## ZnTiSiO₅ in Cc
DFT-r2SCAN results
shear modulus: 59.2 GPa
Young's modulus: 155 GPa
Poisson ratio: 0.31
density: 3.92 g/cm³
hydrostatic bulk modulus: 128 GPa
universal anisotropy index: 0.67